crystal & space group & system & expt. & theory & remark & result \\
\hline
Sn$_2$Pd$_2$Nd & I4/mmm, tetragonal & - & - & mBEEF & - & density of states within about 0.2 eV of the Fermi energy 1.509 states/eV per atom; spin polarisation near the Fermi level 61.89 %; largest atomic spin magnetic moment 3.109 Bohr magnetons \\
Mg3Hg4Se2Te5 & R3m & at 4 GPa & - & HSE06 & - & average volume per atom 30 Å³/atom \\
CdAl2C & P63/mmc & - & - & MACE-MPA-0 (machine-learned potential) & - & average volume per atom 15 Å³/atom \\
Pb$_2$SrTe$_3$ & P$\bar{3}$m1, trigonal & - & - & r²SCAN & - & elastic tensor component C$_{13}$ 30.04 GPa; elastic tensor component C$_{33}$ 60.10 GPa; elastic tensor component C$_{44}$ 35.77 GPa; Poisson's ratio (Hill) 0.251; polycrystalline longitudinal elastic wave velocity v$_l$ 3.230 km s⁻¹; transverse sound velocity v$_t$ of the polycrystalline aggregate 1.862 km s⁻¹ \\
Mo$_2$W$_3$Ta$_3$ & Immm, orthorhombic & +1.2% strain applied along the [001] axis & - & WC & - & density of states within about 0.2 eV of the Fermi energy 0.482 states/eV per atom \\
Li$_3$ClI$_2$ & Imm2, orthorhombic & - & - & N12-SX & - & computed band-gap energy 5.2 eV \\
Cu3AsS4 & Pmm2 & - & - & LDA & - & density of states within about 0.4 eV of the Fermi energy 0.484 states/eV per atom \\
Ta5Fe & P4/mmm & - & - & MACE-MPA-0 (machine-learned potential) & - & compression modulus 226 GPa \\
SnPb$_3$Se$_4$ & C2/m, monoclinic & external pressure of 3 GPa & - & GFN1-xTB (tight binding) & - & average volume per atom 24 Å³/atom \\
Sr3Ru2O7 & I4/mmm & -1% biaxial strain in the (110) plane & - & MACE-MPA-0 (machine-learned potential) & - & total energy per atom referenced to zero strain 1.802 meV per atom; mean in-plane stress (negative in compression) -2.162 GPa \\
CaPd4O8 & R-3m & - & - & v2-sregTM & - & computed band-gap energy 0.0 eV \\
Fe$_2$RuSr$_3$O$_9$ & P$\bar{3}$m1, trigonal & +1% (11$\bar{2}$0) biaxial strain & - & GGA-PBEsol & - & net magnetization 0.7 μB per atom \\
C$_8$H$_8$N$_2$O$_2$ & C2/c, monoclinic & external pressure of 4.5 GPa & - & GW (G0W0 from PBE) & - & computed band-gap energy 3.6 eV \\
GeSe2 & C2/c & on the lattice of SiSe2 & unstrained GeSe2 (amorphous): optical gap 2.2 eV (optical absorption) & r²SCAN & - & computed band-gap energy 0.6 eV \\
Sc$_2$In$_3$P$_5$ & R$\bar{3}$m, rhombohedral & - & - & r²SCAN & - & density of states within about 0.2 eV of the Fermi energy 0.172 states/eV per atom \\
In$_4$CuNi$_2$ & R$\bar{3}$m, rhombohedral & - & - & HSE06 & - & average volume per atom 19 Å³/atom \\
W$_8$NbTa$_2$ & C2/m, monoclinic & - & - & GGA-PBEsol & - & E$_{form}$ -0.1 eV per atom \\
Cr$_2$Ti$_2$N$_3$ & I4/mmm, tetragonal & - & - & SOGGA & - & density of states within about 0.2 eV of the Fermi energy 0.568 states/eV per atom \\
PtMo$_2$Se$_6$ & C2/m, monoclinic & - & - & rev-vdW-DF2 & - & E$_{form}$ -0.5 eV per atom \\
Mg2Hg3Se5 & I-4m2 & on the lattice of Mg2Hg3S5 & - & WC & - & computed band-gap energy 0.7 eV \\
Ni$_3$PdPtMn$_5$ & Amm2, orthorhombic & - & - & PET-OMat-S (machine-learned potential) & - & average volume per atom 13 Å³/atom \\
Hg$_3$MgSe$_2$Te$_2$ & Cmm2, orthorhombic & - & - & mBJ & doubtful & extinction coefficient k at 589 nm 0.552 \\
Mg$_3$TeSe$_2$ & Immm, orthorhombic & - & - & LDA & doubtful & m$_e$* 0.24 mₑ \\
Sc3AlSe3S3 & R3 & - & - & MS0 & doubtful: it includes the strain energy of another functional's geometry & E$_{form}$ -1.7 eV per atom \\
ScAgF$_4$ & P4/mmm, tetragonal & - & - & HSE06 & doubtful & reciprocal of the direction-averaged inverse hole effective mass 4.080 mₑ \\
InAgSe$_2$ & R$\bar{3}$m, rhombohedral & +2.4% shear deformation between [0001] and [11$\bar{2}$0] & unstrained InAgSe2 (chalcopyrite, I-42d): band gap 1.24 eV & LDA & - & computed band-gap energy 0.0 eV \\
Zn$_4$P$_6$N$_{12}$S & I$\bar{4}$3m, cubic & -4.5% strain applied along the [111] axis & - & r²SCAN & doubtful & m$_e$* 0.82 mₑ \\
CdZrN2 & I41/amd & - & - & mBEEF & - & reciprocal of the direction-averaged inverse hole effective mass 0.595 mₑ \\
AlCoRhMn & F$\bar{4}$3m, cubic & - & - & OFR2 & - & net magnetization 1.0 μB per atom \\
Cs2NaCoC6N6 & Fm-3m & - & - & GGA-PBEsol & doubtful & reciprocal of the direction-averaged inverse hole effective mass 4.388 mₑ \\
In$_2$ZnLi & R$\bar{3}$m, rhombohedral & - & - & PET-MAD-S 1.6 (machine-learned potential) & - & E$_{form}$ -0.1 eV per atom \\
V$_2$CaO$_6$ & P$\bar{3}$1m, trigonal & - & - & TM & - & computed band-gap energy 1.8 eV \\